DFT results

r²SCAN gives the (101) surface of Hf3Ru2Ir (P4/mmm) (9.2 Å film) a nearest-neighbor distance averaged over all atoms of 2.657 Å, a vertical distance between the film's topmost and bottommost nuclei of 7.932 Å and a separation of the closest pair of atoms of 2.567 Å.